- AgP₁₅ in P-1: r2SCAN+rVV10 shifted to the HSE06 gap calculated onset–gap separation (E_onset − E_gap) 0.33 eV, direct absorption edge (α = 10 μm⁻¹) 2.36 eV, direct optical absorption coefficient α at λ = 589 nm 8.1 per μm, η_max of an ideal 0.5 μm thick solar cell (direct transitions only) 19.4 %